Simulation summary

crystal	symmetry	functional	modulus of rigidity (G) [GPa]	E-modulus [GPa]
UWO6	No. 4	r2SCAN+U	57	124
Ta2MoTc2	No. 65	r2SCAN meta-GGA	137	353